| crystal | space group | case | functional | result |
|---|---|---|---|---|
| Nb4MoS10 | No. 160 | neutral Nb vacancy (VNb) (site 3 of 4), 45-atom cell | r2SCAN+D3(BJ) | density of states within about 0.4 eV of the Fermi energy 0.472 states/eV per atom |
| CaRh3Sn2 | P6mm | - | r2SCAN | density of states within about 0.4 eV of the Fermi energy 0.470 states/eV per atom |
| Mg3Y4Sn | No. 166 | substitutional Pb on the Mg site (PbMg) (next to 3 Mg, 3 Sn and 8 Y), 1 in 12 | PBEsol | density of states within about 0.4 eV of the Fermi energy 0.767 states/eV per atom |
| SrAgAl6 | P4/mmm | - | HSE03+SOC | density of states within about 0.4 eV of the Fermi energy 0.247 states/eV per atom |
| SrFeB | P4/nmm | La substituting for Sr, 1 in 8 | r2SCAN | density of states within about 0.4 eV of the Fermi energy 0.546 states/eV per atom; spin polarisation near the Fermi level -37.05 %; total spin moment ms of the cell 7.777 μ_B; largest single-site spin moment (m_max) 1.144 μ_B |
| Fe11Si | Cmmm | - | LDA | density of states within about 0.4 eV of the Fermi energy 0.999 states/eV per atom; spin polarisation near the Fermi level 19.81 %; largest single-site spin moment (m_max) 2.233 μ_B |
| HfFePd6 | No. 123 | neutral Pd vacancy (VPd) (next to 4 Hf and 8 Pd), 32-atom cell | PBEsol | density of states within about 0.4 eV of the Fermi energy 0.709 states/eV per atom; spin polarisation near the Fermi level -33.47 %; total spin moment ms of the cell 17.09 μ_B; largest single-site spin moment (m_max) 3.336 μ_B |
| TaPtS2Se2 | P3m1 | - | r2SCAN | density of states within about 0.4 eV of the Fermi energy 0.291 states/eV per atom |
| BaMgAl2Si | Imm2 | - | AM05 | density of states within about 0.4 eV of the Fermi energy 0.352 states/eV per atom |
| Zr3FeSi3 | No. 12 | substitutional Mn on the Fe site (MnFe), 1 in 6 | PBEsol | density of states within about 0.4 eV of the Fermi energy 0.554 states/eV per atom |
| CaLaN4 | C2 | neutral H interstitial, 24-atom cell | PBEsol | density of states within about 0.4 eV of the Fermi energy 0.424 states/eV per atom |
| Ta3MoZn8 | No. 156 | neutral Zn vacancy (VZn) (site 2 of 4), 36-atom cell | HSE06 | density of states within about 0.4 eV of the Fermi energy 0.334 states/eV per atom |
| NbW3Se4Te4 | No. 156 | substitutional Ga on the W site (GaW) (site 2 of 3), 1 in 9 | r2SCAN | density of states within about 0.4 eV of the Fermi energy 0.393 states/eV per atom |
| Y10FeNiTe8 | P4/m | - | PBEsol | density of states within about 0.4 eV of the Fermi energy 0.688 states/eV per atom; highest zone-center phonon frequency of the computed cell 191.6 1/cm |
| ZrCrAlC | No. 187 | - | AM05 | density of states within about 0.4 eV of the Fermi energy 0.638 states/eV per atom; spin polarisation near the Fermi level 22.85 %; largest single-site spin moment (m_max) 1.538 μ_B |
| Sc3Ir2CoSn3 | No. 189 | substitutional Zr on the Sc site (ZrSc), 1 in 9 | PBEsol | density of states within about 0.4 eV of the Fermi energy 0.566 states/eV per atom; total spin moment ms of the cell 0.000 μ_B; largest single-site spin moment (m_max) 0.000 μ_B |
| Pt3Cu2 | No. 164 | - | PBEsol | density of states within about 0.4 eV of the Fermi energy 0.839 states/eV per atom |
| Mo2CoNiSi2 | No. 160 | substitutional Sb on the Si site (SbSi) (4-fold site), 1 in 8 | r2SCAN+rVV10+SOC | density of states within about 0.4 eV of the Fermi energy 0.902 states/eV per atom |
| Ta2CrFe | Pm-3m | - | r2SCAN | density of states within about 0.4 eV of the Fermi energy 0.680 states/eV per atom |
| Mg14YSn | No. 187 | - | LDA | density of states within about 0.4 eV of the Fermi energy 0.519 states/eV per atom |
| TaW3MoN5 | No. 156 | substitutional Cl on the N site (ClN) (site 1 of 5), 1 in 20 | GAM | density of states within about 0.4 eV of the Fermi energy 0.469 states/eV per atom |
| Zr5TiN6 | C2/m | neutral Zr vacancy (site 2 of 3), 36-atom cell | HSE06 | density of states within about 0.4 eV of the Fermi energy 0.265 states/eV per atom |
| Ti3Ag4 | No. 139 | - | PBEsol | density of states within about 0.4 eV of the Fermi energy 0.661 states/eV per atom; spin polarisation near the Fermi level 7.29 %; largest single-site spin moment (m_max) 0.477 μ_B |
| Pt9InSn2 | P4/mmm | neutral Pt-on-Sn antisite, 24-atom cell | HSE06 | density of states within about 0.4 eV of the Fermi energy 0.610 states/eV per atom |